With r2SCAN+rVV10, we obtain for Hf(OtBu)4 adsorbed on 4H-SiC(0001), with one OH on each top Si atom (coverage 0.56 per nm², intact) (remark: an idealized termination) an adsorbate net charge from Bader analysis of 0.03 e and a vacuum level shift ΔE_vac due to adsorption of -0.03 eV.